At the scalar-relativistic r2SCAN level, an isolated pair of neutral Al and Te atoms (lowest electronic state found, spin-unrestricted) shows an expectation value of S² (1.8 Å apart) of 0.76, an expectation value of S² (2 Å apart) of 0.76 and an expectation value of S² (2.2 Å apart) of 0.76.
According to r2SCAN+rVV10//rev-vdW-DF2, the reaction AlH3(N(CH3)3)* → AlH2(N(CH3)3)* + H* on Rh(111) (remark: the same calculation in rev-vdW-DF2 missed its lab check; it probably has a faster way to split; the slab's lower magnetic state isn't used) has an activation barrier from the adsorbed reactant of 0.06 eV and an energy of the transition state relative to the gas-phase reactant of -4.59 eV.
According to LAK on r2SCAN geometries, an In atom (bonded to 6 O; 3.00 Å from the defect) at interstitial H (charge +1; as a hydroxyl; nearest metals Zn at 2.5 Å, Zn at 2.5 Å, In at 2.7 Å, Zn at 2.7 Å and In at 3.0 Å) in amorphous indium gallium zinc oxide with an atomic ratio of In:Ga:Zn = 2:1:3 (remark: such values missed their lab check, which had only other elements; a learned potential made the glass) has a quadrupole coupling C_Q of ¹¹⁵In of 240 MHz.
At the PBEsol ΔSCF on r2SCAN geometries level, a nitrogen vacancy in hexagonal GaN (charge +1, atom: N with 4 Ga at 1.92 to 1.98 Å, 3.2 Å from the defect) (remark: such values missed their lab check) shows a core-level N 1s binding-energy shift (relative to the perfect crystal) of 0.45 eV.
According to RPBE//rev-vdW-DF2, N₂* → 2 N* on F-precovered Ir(111) (13.6 F/nm²) (lateral cell area: 1.03 nm²) (remark: not checked against measurements) has a reaction energy (each species adsorbed separately) of 3.09 eV.
According to CCSD(T)//ωB97X-D3(BJ), the gas-phase DI channel e⁻ + RuOF₄ → 2e⁻ + RuF₄⁺ + O (remark: not checked against measurements; some of this molecule's thresholds have a large triples correction; a ground state's spin is unsure) has a thermochemical threshold energy at 0 K of 15.30 eV.
According to rev-vdW-DF2//r2SCAN+rVV10, the reaction [C2H5S]* + Ru(tmm)(CO)3 → [C2H5S]Ru(tmm)(CO)2* + CO (Ru(tmm)(CO)3 = tricarbonyl(trimethylenemethane)ruthenium) at a full inhibitor layer of ethanethiol (bound by EtSH → C2H5S* + ½ H2; 6.1 per nm²), less one molecule per cell, on bare Cu(111) (1.48 nm² cell) (remark: not checked against measurements) has a reaction energy (from the separated reactants to the adsorbed products) of 1.17 eV and a reaction energy (from the separated reactants to the separated products) of 1.24 eV.
At the r2SCAN on r2SCAN+rVV10 geometries level, an O atom (in C10H12HfLaO3; bonded to Hf and La; accepting an H bond from O) of the adsorbed product of the step Hf-O-H* + LaCp3 → Hf-O-La(C5H5)2* + CpH (earlier: HfCl4 binds at O-H and loses Cl as HCl, then H2O replaces the grafted group's Cl with OH, releasing HCl (three times)) on OH-terminated α-cristobalite SiO₂(101) bearing 4.9 single Si–OH groups per square nanometer (surface coverage 0.61 nm⁻²) (remark: the product may have lower forms) shows a Bader charge of O (ground state) of -1.28 e, a Bader charge of O (with the core hole, counting its charge) of -0.77 e and an adsorbate's gain of Bader electrons with the core hole (which overstates the charge transfer) of 0.18.